First-principles data

dissociation of adsorbed CH<sub>2</sub>C(O)CHC(CH)O into adsorbed CH<sub>2</sub>C(O)CHC(C)O and H on Rh(100) by optB88-vdW//rev-vdW-DF2 (remark: not checked against measurements) => reaction energy (each species adsorbed separately) 0.03 eV